Computed values

hexagonal MoZrTe4 (space group P-6m2); rev-vdW-DF2; ΔH_f -0.5 eV atom⁻¹
monoclinic Pb5Se2Te3 (space group C2/m), +1% biaxial strain in the (001) plane; PBEsol; lattice parameter a 14.23 Å; b 6.391 Å; c-axis length 9.947 Å; D_calc 8.214 g/cm³; average nearest-neighbor distance 3.098 Å; smallest first-neighbour distance of tellurium 3.167 Å